* baddeleyite-type HfO₂, Ba(Hf)–F(O) center, on the O site with 3 Hf neighbours at a mean 2.08 Å, net spin 1 μB at charge +2 and 0 μB at charge +1: hybrid DFT (HSE06) (remark: the host also self-traps holes; from an extrapolated curve; such barriers missed their lab check, and real ones can be far lower) classical h⁺ capture barrier (CCD curve crossing, q_initial = +1) 0.09 eV, hole capture barrier from Marcus theory (initial charge state +1) 0.11 eV